DFT results

Sn<sub>3</sub>Si<sub>4</sub>C<sub>3</sub> (Cm), neutral C-on-Si antisite (CSi) (next to 4 Si), 30-atom cell
functional: HSE06 hybrid DFT
N(E) within ~0.4 eV of E<sub>F</sub>: 0.177 states/eV per atom

Al<sub>5</sub>N<sub>4</sub>P (I-4m2), neutral vacant Al site (VAl) (site 3 of 3), 50-atom cell
functional: HSE06 hybrid DFT
N(E) within ~0.4 eV of E<sub>F</sub>: 0.079 states/eV per atom

C15 TiCr<sub>2</sub>, Mn replacing Ti (MnTi), 1 in 8
functional: LAK
N(E) within ~0.4 eV of E<sub>F</sub>: 0.665 states/eV per atom
spin polarization near the Fermi level: 20.31 %
cell spin magnetic moment: 2.556 μ_B
maximum local spin moment: 3.476 μ_B

Pt<sub>2</sub>Pd<sub>5</sub>Al (Pbam), neutral vacant Al site (VAl), 32-atom cell
functional: r2SCAN meta-GGA
N(E) within ~0.4 eV of E<sub>F</sub>: 1.070 states/eV per atom

Pt<sub>2</sub>Al<sub>3</sub> (P-3m1)
functional: r2SCAN meta-GGA
N(E) within ~0.4 eV of E<sub>F</sub>: 0.177 states/eV per atom

Ti3Ni4 (R-3)
functional: DFT-LDA
N(E) within ~0.4 eV of E<sub>F</sub>: 0.860 states/eV per atom

Hf<sub>6</sub>Al<sub>2</sub>N (Fm-3m)
functional: HSE06 hybrid DFT
N(E) within ~0.4 eV of E<sub>F</sub>: 0.657 states/eV per atom

Hf<sub>6</sub>InN (R-3), As replacing N (AsN), 1 in 4
functional: SOGGA11
N(E) within ~0.4 eV of E<sub>F</sub>: 0.872 states/eV per atom

Ba2Zn2Al (C2/m), Ag substituting for Zn (9-fold site), 1 in 12
functional: OFR2
N(E) within ~0.4 eV of E<sub>F</sub>: 0.770 states/eV per atom

La<sub>2</sub>GaSi<sub>3</sub> (Fmmm)
functional: HSE06 hybrid DFT
N(E) within ~0.4 eV of E<sub>F</sub>: 0.503 states/eV per atom

HfNi<sub>2</sub>Si<sub>2</sub> (I4/mmm)
functional: r2SCAN-L
N(E) within ~0.4 eV of E<sub>F</sub>: 0.551 states/eV per atom

Heusler ScPd2In (Fm-3m)
functional: optB88-vdW
N(E) within ~0.4 eV of E<sub>F</sub>: 0.543 states/eV per atom

CaPdAl<sub>2</sub>Ge (Fmm2)
functional: r2SCAN meta-GGA
N(E) within ~0.4 eV of E<sub>F</sub>: 0.231 states/eV per atom
Hill-averaged shear modulus G<sub>H</sub>: 51.41 GPa
polycrystalline Young's modulus (Hill): 128.8 GPa
Hill-averaged Poisson ratio: 0.253
isotropic aggregate V<sub>P</sub>: 5.699 km/s
isotropic aggregate V<sub>S</sub>: 3.279 km/s

Pd4Pt4Si3Ge (I4mm)
functional: r2SCAN meta-GGA
N(E) within ~0.4 eV of E<sub>F</sub>: 0.208 states/eV per atom
highest zone-center phonon frequency of the computed cell: 440.7 cm⁻¹
ΔH<sub>mix</sub> relative to PdPtGe (P4/nmm) and PdPtSi (P4/nmm): 2.095 meV atom⁻¹

PtZn<sub>3</sub> (I4/mmm), Pd replacing Pt (PdPt), 1 in 9
functional: HSE06 hybrid DFT
N(E) within ~0.4 eV of E<sub>F</sub>: 0.187 states/eV per atom

Ti<sub>6</sub>CoGa<sub>2</sub> (P-62m)
functional: r2SCAN+rVV10
N(E) within ~0.4 eV of E<sub>F</sub>: 1.093 states/eV per atom

ordered In<sub>0.4</sub>Ga<sub>0.6</sub>Sb (F222)
functional: r2SCAN+rVV10
N(E) within ~0.4 eV of E<sub>F</sub>: 0.377 states/eV per atom

BaRh<sub>2</sub>Sb (R-3m)
functional: HSE06 hybrid DFT
N(E) within ~0.4 eV of E<sub>F</sub>: 0.310 states/eV per atom

ordered TiCrAl<sub>0.5</sub>Ga<sub>5.5</sub> (Fmm2)
functional: r2SCAN meta-GGA
N(E) within ~0.4 eV of E<sub>F</sub>: 0.315 states/eV per atom
spin polarization near the Fermi level: -15.73 %
maximum local spin moment: 2.877 μ_B

Ti6Rh7Al16 (Fm-3m)
functional: DFT (PBEsol)
N(E) within ~0.4 eV of E<sub>F</sub>: 0.547 states/eV per atom

L12 FePd<sub>3</sub>, Ag replacing Pd (AgPd), 1 in 24
functional: DFT (PBEsol)
N(E) within ~0.4 eV of E<sub>F</sub>: 1.038 states/eV per atom
spin polarization near the Fermi level: -53.91 %
cell spin magnetic moment: 33.19 μ_B
maximum local spin moment: 3.299 μ_B

Ag<sub>7</sub>Cu (Cmmm)
functional: r2SCAN+D3(BJ)-ATM
N(E) within ~0.4 eV of E<sub>F</sub>: 0.249 states/eV per atom

RhPtAg (P4/nmm), Cu replacing Ag (CuAg), 12.5% Cu
functional: HSE06 hybrid DFT
N(E) within ~0.4 eV of E<sub>F</sub>: 0.558 states/eV per atom

Ta<sub>2</sub>Nb<sub>10</sub>Sn<sub>3</sub>As (Pmmm), Pb replacing Sn (PbSn) (next to 10 Nb and 2 Ta), 1 in 6
functional: DFT (PBEsol)
N(E) within ~0.4 eV of E<sub>F</sub>: 0.988 states/eV per atom

Mg<sub>8</sub>Rh<sub>2</sub>Au (P-1), neutral H interstitial (H<sub>i</sub>), 33-atom cell
functional: r2SCAN meta-GGA
N(E) within ~0.4 eV of E<sub>F</sub>: 0.321 states/eV per atom

Ta<sub>2</sub>VRh (P4<sub>2</sub>/mmc), W replacing Ta (W<sub>Ta</sub>), 1 in 16
functional: r2SCAN+SOC
N(E) within ~0.4 eV of E<sub>F</sub>: 0.839 states/eV per atom

MgScNi (P31m), Co replacing Ni (CoNi) (9-fold site), 1 in 9
functional: DFT-LDA
N(E) within ~0.4 eV of E<sub>F</sub>: 0.840 states/eV per atom

La<sub>2</sub>FeMoCu<sub>2</sub>Al<sub>10</sub> (C2)
functional: HSE06 hybrid DFT
N(E) within ~0.4 eV of E<sub>F</sub>: 0.332 states/eV per atom
spin polarization near the Fermi level: -5.98 %

ordered W<sub>0.5</sub>Mo<sub>0.5</sub>Pd<sub>2</sub> (P4/mmm), Ta replacing W (TaW), 1 in 9
functional: HSE06 hybrid DFT
N(E) within ~0.4 eV of E<sub>F</sub>: 0.582 states/eV per atom

IrCo<sub>7</sub>Si<sub>8</sub> (R3)
functional: r2SCAN meta-GGA
N(E) within ~0.4 eV of E<sub>F</sub>: 0.408 states/eV per atom

Pt4SSe6Te (Cm), neutral Pt vacancy (site 3 of 4), 24-atom cell
functional: HSE06 hybrid DFT
remark: doubtful: a missing or small moment may come from starting with too little spin, or none
N(E) within ~0.4 eV of E<sub>F</sub>: 0.389 states/eV per atom

Zr2Ni2Ag (P4/mbm), Cu substituting for Ni, 1 in 12
functional: r2SCAN-L
N(E) within ~0.4 eV of E<sub>F</sub>: 0.768 states/eV per atom